r2SCAN gives the largely disordered LuTa–amorphous ZrO2 interface (remark: a learned potential made the glass) a metal work function after separation from the dielectric of 3.251 eV and an unrelaxed interfacial separation energy per unit area of 5.022 J m⁻².
r2SCAN gives crystalline HfScN2 on amorphous Al2O3 with 4.5 O/nm² between them (remark: a learned potential made the glass) a metal work function after separation from the dielectric of 4.978 eV.
r2SCAN predicts that the crystalline Ta3Nb–amorphous HfO2 interface, with 2 interfacial O atoms per nm² (remark: a learned potential made the glass) has a metal work function after separation from the dielectric of 4.695 eV and an unrelaxed interfacial separation energy per unit area of 2.877 J m⁻².
r2SCAN predicts that largely disordered CaMo on amorphous HfSiO4 with 7 O/nm² between them (remark: a learned potential made the glass) has a metal work function after separation from the dielectric of 2.714 eV.
r2SCAN gives CoIn on amorphous ZrO2 (remark: a learned potential made the glass) a metal work function after separation from the dielectric of 4.137 eV and an unrelaxed interfacial separation energy per unit area of 0.434 J m⁻².
r2SCAN predicts that the crystalline TiZrC2–amorphous HfO2 interface (remark: a learned potential made the glass) has a metal work function after separation from the dielectric of 3.995 eV and an unrelaxed interfacial separation energy per unit area of 1.833 J m⁻².
r2SCAN predicts that the largely disordered Ni3Sr–amorphous Al2O3 interface, with 7 interfacial O atoms per nm² (remark: a learned potential made the glass) has a metal work function after separation from the dielectric of 2.709 eV.
r2SCAN predicts that the crystalline Ru3Pd–amorphous ZrO2 interface, with 4.5 interfacial O atoms per nm² (remark: a learned potential made the glass) has a metal work function after separation from the dielectric of 5.884 eV and an unrelaxed interfacial separation energy per unit area of 1.937 J m⁻².
r2SCAN gives Re3Mn on amorphous ZrO2 (remark: a learned potential made the glass) a metal work function after separation from the dielectric of 4.417 eV and an unrelaxed interfacial separation energy per unit area of 3.020 J m⁻².
r2SCAN predicts that the largely disordered PbRh–amorphous ZrO2 interface, with 4.5 interfacial O atoms per nm² (remark: a learned potential made the glass) has a metal work function after separation from the dielectric of 4.806 eV.
r2SCAN predicts that the crystalline MoRh–amorphous HfO2 interface, with 2 interfacial O atoms per nm² (remark: a learned potential made the glass) has a metal work function after separation from the dielectric of 5.134 eV and an unrelaxed interfacial separation energy per unit area of 2.629 J m⁻².
r2SCAN predicts that the largely disordered AgLa–amorphous Al2O3 interface, with 2 interfacial O atoms per nm² (remark: a learned potential made the glass) has a metal work function after separation from the dielectric of 2.727 eV and an unrelaxed interfacial separation energy per unit area of 3.041 J m⁻².